Simulation summary

Q: What does DFT (r2SCAN) give for a Zn atom (bonded to 4 O; 3.22 Å from the defect) at interstitial H (charge -1; as H on metal; nearest metals Zn at 1.6 Å, Zn at 1.8 Å, In at 2.7 Å, In at 2.7 Å and Zn at 3.2 Å) in amorphous InGaZnO4 (remark: such values missed their lab check; a learned potential made the glass; usually not the lowest form at this charge; includes a lasting rearrangement of the glass)?
A: The quadrupole coupling C_Q of ⁶⁷Zn is -14.6 MHz and the field-gradient asymmetry η is 0.36.

Task: estimate the LAK on r²SCAN geometries result for a Zn atom (bonded to 4 O at 1.96 to 2.05 Å) (the higher in coupling of 2 such) in amorphous In-Ga-Zn oxide (In:Ga:Zn = 1:1:4) (defect-free, quenched sample 4) (remark: such values missed their lab check; a learned potential made the glass).
Answer: quadrupole coupling C_Q of ⁶⁷Zn 25.3 MHz

Q: What does LAK on r²SCAN geometries give for a Zn atom (bonded to 4 O; 3.43 Å from the defect) at an O vacancy holding one H (charge -1; as H on metal; the missing O was bonded to 3 In and 1 Zn; nearest metals In at 1.7 Å, Zn at 2.0 Å, Zn at 2.2 Å, Zn at 2.7 Å and Zn at 3.0 Å) in amorphous indium-zinc oxide (1:3 In:Zn) (remark: such values missed their lab check; a learned potential made the glass; it may ionize in a larger cell; metals trap two of the electrons, and in HSE06 such forms are almost never as stable as charge +1)?
A: The quadrupole coupling C_Q of ⁶⁷Zn is -8.7 MHz.

Q: What does LAK on r²SCAN geometries give for a Zn atom (bonded to 4 O at 1.90 to 2.01 Å) (the higher in coupling of 2 such) in amorphous gallium-zinc oxide (1:5 Ga:Zn) (quenched structure 2, no defects) (remark: such values missed their lab check; a learned potential made the glass)?
A: The quadrupole coupling C_Q of ⁶⁷Zn is -12.7 MHz.